We ran transition-state theory on rev-vdW-DF2//r²SCAN+rVV10 on the reaction O-H* + SiH3(NiPr2) → O-SiH3* + HNiPr2 (first ligand exchange) on dried amorphous SiO2, with strained, exposed Si and 1.4 free OH per nm² (1.45 nm² supercell) (remark: r2SCAN+rVV10 missed its lab check on barriers; a more strongly bound state lies off this path; may bind too strongly, as part of the slab is held; one patch of a glass that a learned potential made; the gas binds more strongly elsewhere, from where a barrier would be higher) and found that its log10 of the rate constant (s⁻¹) for reaction from the adsorbed state at 100 °C is 9.2, its log10 of the rate constant (s⁻¹) for reaction from the adsorbed state at 200 °C is 9.8, its log10 of the rate constant (s⁻¹) for reaction from the adsorbed state at 300 °C is 10.2 and its log10 of the rate constant (s⁻¹) for reaction from the adsorbed state at 400 °C is 10.5.